Computed values

PBE0-D3(BJ)//ωB97X-D3(BJ) predicts that the electron-induced heterolytic cleavage IrCl3(NH2) → IrCl2(NH2)⁺ + Cl⁻ in the gas phase (remark: not checked against measurements) has a thermodynamic threshold (T = 0 K) of 7.41 eV.
PBE0-D3(BJ)//ωB97X-D3(BJ) predicts that dissociative electron attachment to gas-phase MoBr2 yielding MoBr⁻ + Br (remark: not checked against measurements) has a thermodynamic threshold (T = 0 K) of 2.02 eV.